Formula  Symmetry  Theory  Result
germanium disulfide  I-42d  r²SCAN, for one domain at 0 K  size of the longitudinal piezoelectric coefficient d along c 0.0 pC/N
Cu3Mo2O9  Pnma  an independent-particle absorption spectrum (r²SCAN+U)  limiting solar efficiency of a film 100 nm thick 10.1 %